Computed values

We ran r²SCAN on β-diplatinum silicide (+3% uniaxial strain parallel to [1-100]) and found that its DOS within ~0.2 eV of EF is 0.182 states/eV per atom.
We ran PBEsol on ditungsten nitride [I4_1/amd] and found that its DOS within ~0.2 eV of EF is 0.569 states/eV per atom.
When MoReTe4 [P-6m2] is calculated with r²SCAN, the DOS within ~0.2 eV of EF is 0.328 states/eV per atom, the spin polarization near the Fermi level is 78.84 % and the largest local magnetic moment (spin contribution) is 1.000 μ_B.
We ran LDA on BaTaTe3 [P6_3/mmc] (P = 4.5 GPa) and found that its DOS within ~0.2 eV of EF is 0.453 states/eV per atom.